Calculated properties

CsCaCuBr4 (P21/m) by r²SCAN+rVV10 => mean electron mass 0.36 m_e
monoclinic PbInS<sub>2</sub>Cl (P2<sub>1</sub>/m) by r²SCAN+rVV10 => electrons per atom (filled shells, S 3p) 4.6, band centre from the valence band top (filled shells, S 3p) -2.02 eV, electrons per atom (filled shells, Cl 3p) 5.5, band centre from the valence band top (filled shells, Cl 3p) -2.67 eV
cubic gold vanadium selenide Au<sub>3</sub>VSe<sub>4</sub> (P-43m) by r²SCAN+rVV10 => calculated least direct gap 0.94 eV, calculated band gap with spin-orbit coupling 0.73 eV
monoclinic Ba-Ir-Sn compound Ba<sub>3</sub>Ir<sub>2</sub>Sn<sub>4</sub> (C2/m) by r2SCAN => energy of formation -0.60 eV/atom
tetragonal La-Ir-Pd-Ga compound LaIrPdGa<sub>2</sub> (P4/nmm) by r2SCAN => energy of formation -0.84 eV/atom
trigonal potassium lithium iron bromide KLiFe<sub>2</sub>Br<sub>8</sub> (P-3) by r²SCAN+U+rVV10 => electrons per atom (filled shells, K 3p) 6.0, band centre from the valence band top (filled shells, K 3p) -12.40 eV, electrons per atom (filled shells, Fe 3d) 5.9, band centre from the valence band top (filled shells, Fe 3d) -5.37 eV, electrons per atom (filled shells, Br 4p) 5.5, band centre from the valence band top (filled shells, Br 4p) -1.40 eV
triclinic cesium potassium titanium bromide CsKTi<sub>2</sub>Br<sub>8</sub> (P-1) by r²SCAN+U+rVV10 => calculated band gap 1.46 eV
monoclinic C<sub>5</sub>H<sub>7</sub>BClNO<sub>2</sub> (Pc) by r²SCAN+rVV10 => energy above hull 205 meV/atom, cohesive energy 4.86 eV/atom, density 1.56 g/cm³
monoclinic cesium thallium niobium bromide CsTl<sub>2</sub>NbBr<sub>8</sub> (P2/m) by r²SCAN+rVV10 => field gradient Vzz (Cs) -6.55 ×10²¹ V/m², field gradient's asymmetry (Cs) 0.10, quadrupole coupling size (Cs) 0.543 MHz, highest NQR line (Cs) 0.116 MHz, field gradient Vzz (Tl) 14.7 ×10²¹ V/m², field gradient's asymmetry (Tl) 0.88
tetragonal lithium strontium palladium arsenide LiSr<sub>2</sub>Pd<sub>4</sub>As<sub>3</sub> (P-4m2) by r2SCAN => mean Bader charge (Li) 0.85 e, mean Bader charge (Sr) 1.42 e, mean Bader charge (Pd) -0.54 e, mean Bader charge (As) -0.50 e
orthorhombic scandium iridium antimonide ScIrSb (Pnma) by r2SCAN => states at the Fermi level per eV per atom of its element (Sc 3d) 0.53, states at the Fermi level per eV per atom of its element (Ir 5d) 0.32, states at the Fermi level per eV per atom of its element (Sb 5s) 0.021, states at the Fermi level per eV per atom of its element (Sb 5p) 0.24
RbAgMn2Br6 (C2/c) by r²SCAN+U+rVV10 => volume 32.9 Å³/atom
tetragonal NaNd(SeO<sub>4</sub>)<sub>2</sub> (I-4m2) by r2SCAN => distance to the next valence band 0.01 eV
monoclinic C<sub>4</sub>H<sub>8</sub>ClN (P2<sub>1</sub>/c) by HSE06 => calculated band gap 6.83 eV
cubic Ca-Zn-Sn compound Ca<sub>12</sub>Zn<sub>6</sub>Sn (Im-3) by r2SCAN => reflectance (450 nm) 58 %, reflectance (550 nm) 58 %, reflectance (633 nm) 66 %, reflectance (650 nm) 68 %
tetragonal zinc vanadium oxide Zn<sub>2</sub>VO<sub>4</sub> (P4<sub>1</sub>22) by r²SCAN+U => mean spins with what they induce (V) 1 μB